Computed values

PtNiAl2 (space group Fm-3m) by PBEsol+DMFT -> theoretical band gap Eg 0.0 eV